formula, symmetry, system, functional, remark, formation energy [eV per atom]
Tl2RuCl2Br4, C2/m, -, HSE, doubtful: it includes the strain energy of another functional's geometry, -0.8
Tl2PdHgCl6, C2/m, -, MACE-MPA-0 (machine-learned potential), -, -0.9
WPd2, #139, -, HSE, doubtful: it includes the strain energy of another functional's geometry, -0.1
CrAs2, #36, -, PET-OMat-S (machine-learned potential), -, -0.1
Hf2PdGe2, #127, -, r²SCAN+SOC, -, -0.7
Sr6IrRhC6P4N2, #6, -, N12, -, -0.2
ordered PbS0.2Se0.6Te0.2, #8, -, r²SCAN, -, -0.6
ordered Hf0.5Ti0.5Se1.25Te0.75, #6, "ultrathin sheet, 1 layer", r²SCAN, doubtful: it includes the strain energy of another functional's geometry, -1.2
BeCd2SeTe2, Imm2, -, r²SCAN+D3(BJ), doubtful: it includes the strain energy of another functional's geometry, -0.5
Ca6Zn5Ga, #65, -, PET-OMat-S (machine-learned potential), -, -0.3
TiHf8, #191, -, r²SCAN+rVV10, -, 0.1
Mn4FeNi5, #123, -, r²SCAN+rVV10, doubtful: it includes the strain energy of another functional's geometry, -0.2
NiRe2O8, P-3m1, -, LAK, doubtful: it includes the strain energy of another functional's geometry, -1.8
Bi2Te3, #62, "ultrathin sheet, 1 layer", TM, doubtful: it includes the strain energy of another functional's geometry, -0.2
HfTi5Ni4Zn2, I4/mmm, -, GAM, doubtful: it includes the strain energy of another functional's geometry, -0.2
BaIr2Sn2, #129, -, r²SCAN+D3(BJ)-ATM, -, -0.5
ordered Sn1.5Si0.5S3, #146, -, HSE, doubtful: it includes the strain energy of another functional's geometry, -0.3
Heusler MnFe2Ge, -, -, GGA-PBEsol, -, -0.2
Ti3In2Se6, #12, -, r²SCAN, -, -1.1
Ru4NiAl5, #12, -, GGA-PBEsol, -, -0.7
Sc2CuS, #63, -, r²SCAN, -, -1.2
La4H11F, Cm, -, LDA, doubtful: it includes the strain energy of another functional's geometry, -1.0
Ca2AgAuAs2, #187, -, PET-MAD-S 1.6 (machine-learned potential), -, -0.9
Pd6InSn, P-6m2, -, GGA-PBEsol, -, -0.5